DFT-r2SCAN predicts that CaAg2In3 (Immm) has a hyperbolic bandwidth of 0.00 eV and an avg. Im ε_inter for λ from 800 to 2500 nm of 52.